DFT results

Task: estimate the r2SCAN result for BaYPd4In2 [P-6m2, No. 187].
Answer: shortest Pd–In bond length 2.73 angstrom, shortest Y–Pd bond length 2.82 angstrom and shortest Ba–Pd bond length 3.42 angstrom

Task: estimate the r2SCAN+U result for Ce4ReBr5 [C2/m, No. 12].
Answer: shortest Ce–Re bond length 2.60 angstrom and shortest Ce–Br bond length 3.03 angstrom

Q: What does r2SCAN give for ScRhIn4Ga [P4/mmm, No. 123]?
A: The shortest Rh–In bond length is 2.71 angstrom, the shortest In–Ga bond length is 3.07 angstrom and the shortest Sc–In bond length is 3.07 angstrom.

Task: estimate the r2SCAN result for SrMg2ZnF8 [Cmmm, No. 65].
Answer: shortest Mg–F bond length 1.96 angstrom, shortest Zn–F bond length 2.01 angstrom and shortest Sr–F bond length 2.34 angstrom

Q: What does r2SCAN+rVV10 give for Cs2Zn3GeAs4 [C222, No. 21]?
A: The shortest Ge–As bond length is 2.49 angstrom, the shortest Zn–As bond length is 2.54 angstrom and the shortest Cs–As bond length is 3.66 angstrom.

Q: What does r2SCAN+U give for Li3CeBr6 [C2, No. 5]?
A: The shortest Li–Br bond length is 2.70 angstrom and the shortest Ce–Br bond length is 2.91 angstrom.

Task: estimate the r2SCAN result for MgIrPdGa [Pmmm, No. 47].
Answer: shortest Ir–Ga bond length 2.62 angstrom and shortest Mg–Pd bond length 2.62 angstrom

Q: What does r2SCAN give for Rh4SiP [R-3m, No. 166]?
A: The shortest Rh–P bond length is 2.35 angstrom and the shortest Rh–Si bond length is 2.41 angstrom.

Task: estimate the r2SCAN+rVV10 result for KCeUS4 [Imma, No. 74].
Answer: shortest U–S bond length 2.70 angstrom, shortest Ce–S bond length 2.86 angstrom and shortest K–S bond length 2.98 angstrom

Task: estimate the r2SCAN result for Sr2Pd6Bi [C2/m].
Answer: shortest Pd–Bi bond length 2.70 angstrom, nearest-neighbour spacing d(Pd–Pd) 2.71 angstrom and shortest Sr–Pd bond length 3.06 angstrom

Task: estimate the r2SCAN result for RbPaTiO5 [C2/c, No. 15].
Answer: shortest Ti–O bond length 1.82 angstrom, shortest Pa–O bond length 2.12 angstrom and shortest Rb–O bond length 2.73 angstrom

Q: What does r2SCAN give for TiRuRhIr [Pmmm, No. 47]?
A: The shortest Ru–Ir bond length is 2.70 angstrom and the shortest Ti–Rh bond length is 2.70 angstrom.

Q: What does r2SCAN give for Ca3Zn6Ga5 [Pmmn]?
A: The shortest Zn–Ga bond length is 2.54 angstrom, the nearest-neighbour spacing d(Zn–Zn) is 2.56 angstrom, the shortest Ca–Ga bond length is 3.06 angstrom and the shortest Ca–Zn bond length is 3.09 angstrom.

Q: What does r2SCAN+rVV10 give for K2SmYS4 [P2/m]?
A: The shortest Y–S bond length is 2.77 angstrom, the shortest Sm–S bond length is 2.81 angstrom and the shortest K–S bond length is 3.16 angstrom.

Task: estimate the r2SCAN result for Mg3Cu4Al2 [C2/m].
Answer: shortest Cu–Al bond length 2.42 angstrom, nearest-neighbour spacing d(Cu–Cu) 2.44 angstrom and shortest Mg–Cu bond length 2.62 angstrom

Task: estimate the r2SCAN+rVV10 result for Y6Sb5S [C2/m, No. 12].
Answer: shortest Y–S bond length 2.95 angstrom and shortest Y–Sb bond length 3.04 angstrom

Task: estimate the r2SCAN+rVV10 result for TlTcH2Br8 [C2/m].
Answer: shortest H–Br bond length 1.50 angstrom, shortest Tc–Br bond length 2.50 angstrom and shortest Tl–Br bond length 2.83 angstrom

Task: estimate the r2SCAN result for Fe3RhPt2 [P4/mmm, No. 123].
Answer: shortest Fe–Rh bond length 2.59 angstrom and shortest Fe–Pt bond length 2.66 angstrom

Task: estimate the r2SCAN+rVV10 result for CsIr2Sb2 [I4/mmm].
Answer: shortest Ir–Sb bond length 2.59 angstrom and shortest Cs–Sb bond length 3.79 angstrom

Task: estimate the r2SCAN+U result for Rb3Cu2HgF9 [C2, No. 5].
Answer: shortest Cu–F bond length 1.89 angstrom, shortest Hg–F bond length 2.23 angstrom and shortest Rb–F bond length 2.84 angstrom

Task: estimate the r2SCAN result for HfNbSn [I4/mmm, No. 139].
Answer: nearest-neighbour spacing d(Nb–Nb) 2.86 angstrom and shortest Hf–Sn bond length 2.90 angstrom

Task: estimate the r2SCAN+U result for BaNi(SeO3)2 [Pnma, No. 62].
Answer: shortest Se–O bond length 1.68 angstrom, shortest Ni–O bond length 2.07 angstrom and shortest Ba–O bond length 2.79 angstrom

Task: estimate the r2SCAN result for CrTa2Se4 [C2/m, No. 12].
Answer: shortest Ta–Se bond length 2.56 angstrom and shortest Cr–Se bond length 2.61 angstrom

Task: estimate the r2SCAN result for Ag8GeS6 [Pmn21, No. 31].
Answer: shortest Ge–S bond length 2.22 angstrom and shortest Ag–S bond length 2.46 angstrom